r²SCAN run on monoclinic MnRuAs4 (P2/m) finished: energy of the cheapest swap of two unlike atoms = -0.35 eV
r²SCAN run on monoclinic CrSb2S4Br (C2/m) finished: energy of formation = -0.59 eV/atom
r2SCAN+rVV10 run on orthorhombic Cs2Au3Bi5 (Ibam), (321) face finished: surface energy = 0.44 J/m2
r²SCAN run on Cu3VSe4 (I-42m) finished: energy of formation = -0.43 eV/atom